First-principles data

crystal; space group; system; theory; remark; result
TiTaMo2; Cmcm; -; SevenNet-0 (machine-learned potential); -; volume 16.5 Å³ per atom
Co2Sn13; P-1; -; vdW-DF3-opt2; -; density of states within about 0.4 eV of the Fermi level 0.446 states/eV per atom
Ge2SnTe4; C2/m; (110) facet, 3.9-Å-thick slab; r2SCAN meta-GGA; doubtful; density of states within about 0.2 eV of the Fermi level 0.493 states/eV per atom
NbRh; Pmma; Hf_Nb defect (site 2 of 2), substitution level 1/12; DFT (PBEsol); -; substitution energy -0.40 eV
AgIn3P2Te2; P-4m2; -; DFT-LDA; -; formation energy -0.20 eV per atom
GaAl2C; P63/mmc; (10-10) facet, 7.9-Å-thick slab; DFT-LDA; -; work function 4.32 eV
Hf4Ti3C2N5; R3m; -; MS0; doubtful: it includes the strain energy of another functional's geometry; formation energy -1.55 eV per atom
Tl2ReBr6; C2/m; two-dimensional crystal, number of layers: 2; rVV10; not the ground state; mean electron effective mass 0.86 electron masses
LiRuF6; P312; neutral Xe interstitial, 24-atom cell, from the pure elements; HSE06 hybrid DFT; doubtful: it includes the strain energy of another functional's geometry; formation energy 5.74 eV
Y2Rh3Au; R-3m; Vac_Y⁰ defect, 24-atom supercell; DFT (PBEsol); -; density of states within about 0.4 eV of the Fermi level 0.771 states/eV per atom
LaYRhCu; F-43m; (110) facet, 7.4-Å-thick slab; HSE06 hybrid DFT; doubtful; density of states within about 0.2 eV of the Fermi level 0.644 states/eV per atom
AgHg2AlTe4; I-42m; -; DFT (PBEsol); -; formation energy -0.22 eV per atom
RhSn2; I4/mcm; -; rev-vdW-DF2; doubtful: it includes the strain energy of another functional's geometry; formation energy -0.43 eV per atom
Sc3FeC3; Cmcm; Vac_Sc⁰ defect (site 1 of 2), 28-atom supercell, elemental reference states; r2SCAN meta-GGA; doubtful: it includes the strain energy of another functional's geometry; formation energy 4.49 eV
La6IrO12; R-3; -; HISS; doubtful; calculated widest gap near the Fermi level 2.836 eV
Ti7GaN2; Fm-3m; O_N defect, substitution level 1/8; DFT (PBEsol); doubtful: the average over energy may be far from the value at the Fermi level itself, and can even change the other way; density of states within about 0.4 eV of the Fermi level 0.861 states/eV per atom